DFT results

| Crystal | Symmetry | Case | Functional | Remark | Result |
|---|---|---|---|---|---|
| baddeleyite (ZrO2) | - | Mg–H complex (Mg(Zr)–H(i)), charge 0, spin 1/2, about C1 symmetry, nucleus: Zr with 7 O at 2.08 to 2.19 Å, 2.08 Å from the atom with the most spin | DD-PBE0 on HSE06 geometries | this charge is never the stable one; the isotropic part lacks core polarization | ⁹¹Zr anisotropic hyperfine coupling constant b (A∥ = a + 2b) -0.56 MHz |
| reaction AlH(hfac)* → Al(hfac)* + H* on Cu(111) | - | hfac: hexafluoroacetylacetonate | optB88-vdW//rev-vdW-DF2 | the same calculation in rev-vdW-DF2 missed its lab check | activation energy from the adsorbed reactant 0.25 eV |
| MgZnO2 | Pmc21 | interstitial C, an ordered alloy | r2SCAN with HSE06 band edges | a lower state may be missing; a charge may not be stable; such peaks were too low in GaN | emission maximum assuming radiative hole capture by a center of charge +1 0.91 eV |
| Ru(0001) (clean) | - | band of the symmetric Ru-Si stretch of SiH bonded to three Ru (one mode per cell) at the reacting site after the step SiH3(NiPr2) → SiH3* + NiPr2*, 1.0 nm² cell | GGA-PBEsol | the product may have lower forms | d_avg of the bonds involved in the stretching mode 2.336 Å |
| a-InZnO (In:Zn = 2:1) | - | O atom (neighbours In at 2.14 Å (which has 5 O), In at 2.19 Å (5 O), In at 2.31 Å (4 O), In at 2.54 Å (6 O); 2.1 Å from the defect) at an O vacancy (charge 0; the missing O was bonded to 3 In; nearest metals In at 1.9 Å, In at 2.0 Å, In at 2.5 Å, Zn at 3.0 Å and Zn at 3.1 Å) | r2SCAN ΔSCF | not checked against measurements; a learned potential made the glass | core-electron binding energy shift ΔCEBE of O 1s from the O mean in the defect-free film 0.08 eV |
| (101)-oriented α-cristobalite SiO2 with a single-silanol surface concentration of 4.9 × 10¹⁴ cm⁻² | - | C atom (in C8H20HfN2; bonded to 2 H, N and C; C-N 1.45 Å, C-C 1.53 Å) of the adsorbed product of the step O-Hf(NEt2)3* + H → O-Hf(NEt2)2* + HNEt2 (earlier: Hf(NEt2)4 binds at O-H and loses NEt2 as HNEt2), coverage 0.61 per nm² | PBEsol ΔSCF on r2SCAN+rVV10 geometries | not checked against measurements; the product may have lower forms | core-level C 1s binding-energy shift (relative to C bonded to 2 H, N and C in gaseous Hf(NEt2)4, a mean over 8 such atoms) 0.35 eV |
| the reaction SiFN(CH3)2* → N(CH3)2* + SiF* on Co/Si-terminated CoSi2(110) | - | - | harmonic transition-state theory on optB88-vdW//rev-vdW-DF2 | the same calculation in rev-vdW-DF2 missed its lab check on barriers | log10 of the reverse reaction rate per site in s⁻¹ at unit coverages and 300 °C 4.6 |
| wurtzite GaN | P63mc | As on N's site next to Fe on Ga's site, charge +2, spin 5/2, about Cs symmetry, nucleus: Ga with 4 N at 1.91 to 1.98 Å, 2.78 Å from the atom with the most spin | r2SCAN on HSE06 geometries | a state with opposed spins is lower; not HSE06's ground state; not a gapped ground state in this method; the sign means little, as η is near 1 | nuclear quadrupole coupling constant (NQCC) of gallium-69 -17.7 MHz |